Simulation summary

Sc6P2S3O (P-1, No. 2), phosphorus-site antimony, substituted fraction x = 1/6 / PBEsol (remark: doubtful: the average over energy may be far from the value at the Fermi level itself, and can even change the other way) / density of states within about 0.4 eV of the Fermi level: 0.398 states/eV per atom
YRhZnCd3 (R3m, No. 160) / PBEsol / density: 8.839 g/cm³ / mean distance to the nearest neighbour: 2.805 Å / lattice constant a: 5.485 Å / lattice constant c: 12.86 Å / mean distance from Zn to its 6 nearest neighbours: 2.665 Å / mean distance from Cd to its 6 nearest neighbours: 2.717 Å
(010)-oriented PtPd5GeSi2 surface (Amm2, No. 38), 22.3 Å slab / r²SCAN+SOC / density of states within about 0.2 eV of the Fermi level: 0.207 states/eV per atom
HgCd2 (I4/mmm), (001) surface, 13.0 Å film / PBEsol / surface energy: 0.9 J/m2
Pt3Cu2Al3 (P4mm, No. 99), neutral copper-on-aluminum antisite (next to 6 Al, 4 Cu and 2 Pt), 32-atom host supercell, chemical potentials taken from the elemental phases / r2SCAN / defect formation energy: 0.2 eV
YPSe4, phosphorus-site antimony in a sheet, substituted fraction x = 1/6 / HISS+SOC / ionization energy: 6.9 eV
InGa5P6 (Pmm2, No. 25) / AK13 / theoretical widest gap near the Fermi level: 2.291 eV / theoretical gap between filled and empty levels: 2.291 eV
ScRuFe2C (P4/mmm, No. 123), neutral ruthenium-on-iron antisite, 30 atoms/cell / HSE06 / density of states within about 0.4 eV of the Fermi level: 0.342 states/eV per atom / spin polarisation near the Fermi level: -9.59 % / net spin moment of the cell: 22.96 μB / largest spin moment on one atom: 2.687 μB
TiPt9Pd2 (P4/mmm, No. 123), neutral missing platinum atom (site 1 of 4), 24 atoms/cell / BEEF-vdW / density of states within about 0.4 eV of the Fermi level: 1.104 states/eV per atom
CaIr2O6 (P-31m), (10-11) surface, 6.6 Å film / r²SCAN+D3(BJ)-ATM (remark: doubtful: the cells may be in different spin or electronic states, so their differences needn't come from the stated change) / surface energy: 1.1 J/m2
BaPbZr2O6 (Cm, No. 8), oxygen-site hydrogen (site 4 of 4), substituted fraction x = 1/18 / PBEsol / substitution energy: 5.0 eV
AlB2-type yttrium diboride (P6/mmm, No. 191), yttrium-site palladium, substituted fraction x = 1/18 / LDA / density of states within about 0.4 eV of the Fermi level: 0.335 states/eV per atom
HfZrPtSe6 (Cm, No. 8), platinum-site chromium, 16.7% Cr-doped / r²SCAN+rVV10 (remark: doubtful: the moment doesn't fit the electron count, so bands are partly filled on this k-mesh) / net spin moment of the cell: 2.922 μB / largest spin moment on one atom: 2.936 μB
Ca3MgN (Pm-3m) / SOGGA / density of states within about 0.4 eV of the Fermi level: 0.689 states/eV per atom
HfTaS2Te2 (P3m1), Br substituting for Te (next to 3 Ta), 25% Br / r²SCAN+D3(BJ) / density of states within about 0.4 eV of the Fermi level: 0.436 states/eV per atom
Sc3Zr, (0001)-oriented film, approx. thickness 8 Å, Lu instead of the outermost Sc / HSE06 / theoretical band gap: 0.0 eV
Pb3SSe2 (C2/c), (010) surface, 19.2 Å film / PBEsol / electron affinity: 4.3 eV
VRuCoSi3 (R3m, No. 160), neutral missing ruthenium atom, 24 atoms/cell / MS1 / density of states within about 0.4 eV of the Fermi level: 0.435 states/eV per atom
InGa2As2Sb (Cm), (010) surface, 8.4 Å film / WC / electron affinity: 3.8 eV
ordered Hf0.5Ti0.5N (R3m, No. 160), neutral hafnium-on-titanium antisite, 28-atom host supercell, chemical potentials taken from the elemental phases / HSE06 (remark: doubtful: it includes the strain energy of another functional's geometry) / defect formation energy: 0.1 eV
(010)-oriented CoMnS3 surface (P2_1/m, No. 11), 11.4 Å slab / r2SCAN / density of states within about 0.2 eV of the Fermi level: 0.309 states/eV per atom / spin polarisation near the Fermi level: 96.89 % / largest spin moment on one atom: 3.717 μB
BaSrScBiO6 (R3, No. 146) / MACE-MPA-0 (machine-learned potential) / energy of formation: -2.6 eV/atom
Na2CrF4 (P2_1/c, No. 14), fluorine-site oxygen (3-fold site), substituted fraction x = 1/16 / N12 / net spin moment of the cell: 15 μB / largest spin moment on one atom: 3.644 μB
copper germanate (CuGeO3), 2D sheet / PBEsol / theoretical gap between filled and empty levels: 0.292 eV
ordered HgSe0.5S0.5 (P2_1/m, No. 11) / HSE06+D3(BJ) / theoretical band gap: 2.1 eV
Ru4Al3B2 (P4/mmm, No. 123) / HSE06 / density of states within about 0.4 eV of the Fermi level: 0.167 states/eV per atom
cubic Laves phase TiCo2, titanium-site niobium, substituted fraction x = 1/8 / SOGGA11 / substitution energy: 0.5 eV
(010)-oriented LuHOSe surface (P2_1/m, No. 11), 7.8 Å slab / PBEsol / surface energy: 0.7 J/m2
Ta2FeB2 (P4/mbm, No. 127), neutral missing iron atom, 30 atoms/cell / HSE06 / density of states within about 0.4 eV of the Fermi level: 0.229 states/eV per atom / spin polarisation near the Fermi level: 6.96 % / net spin moment of the cell: 10.99 μB / largest spin moment on one atom: 2.687 μB
(10-11)-oriented hexagonal diamond silicon surface, 4.4 Å film with H-terminated surfaces / HSE12s / ionization energy: 5.6 eV
Sr2Ir4SnSb3 (P-4m2, No. 115), neutral missing strontium atom, 30-atom host supercell, chemical potentials taken from the elemental phases / PBEsol / defect formation energy: 3.6 eV
hafnon (hafnium silicate) / DD-r²SCANH / theoretical widest gap near the Fermi level: 8.424 eV / theoretical gap between filled and empty levels: 8.424 eV; vs experimental value: HfSiO4 (amorphous): band gap 6.0 eV